{"formula": "BaNiO3", "sg": "P63mc", "case": "+1% biaxial strain in the (0001) plane", "xc": "r²SCAN", "remark": "doubtful", "energy difference ΔE with respect to the unstrained lattice [meV per atom]": 1.820, "half-trace of the in-plane stress tensor (compression negative) [GPa]": 2.160}